Computed values

Compound	Case	Method	Remark	Estimated outward kinetic energy Ek retained by the oxygen atom after ejection by a recoil of 9.075 eV [eV]	Estimated outward kinetic energy Ek retained by the oxygen atom after ejection by a recoil of 9.936 eV [eV]	Estimated outward kinetic energy Ek retained by the oxygen atom after ejection by a recoil of 16.56 eV [eV]
W(110) with 0.5 ML O in threefold hollows, (2×1)	recoil ejection of O from the surface, O recoil at polar 50° from the outward normal, random open azimuth, O outermost with 3 bonds to surface W atoms, 1.13 nm² slab cell, 0 K	r2SCAN molecular dynamics	not checked against measurements	0.44	0.85	3.88